First-principles data

Mg4Ag5In (R-3m), (10-110) surface
functional: PET-MAD, on structures that it relaxed and DFT didn't
remark: on (1 0 −1 10), next to Ag
energy of H2's fragments side by side by a learned potential, which relaxed the structures: -0.19 eV